compound & space group & theory & theoretical density [g cm⁻³] \\
\hline
Ba4Fe3TiO12 & Cm & r²SCANh & 6.31 \\